Computed values

With LDA, we obtain for a La3Fe2B2N3(1 0 0) slab in I4/mmm, #139 (slab thickness = 5.5 Å) a net magnetic moment μ of 0.4 μB/atom.
Experimentally, undoped TiO2 (rutile, P42/mnm) has a band gap of 3.0 eV (bulk). With HSE, we obtain for iridium replacing titanium in rutile (TiO2) (1/8 substitution) (remark: doubtful) a calculated largest Eg near the Fermi energy of 1.277 eV.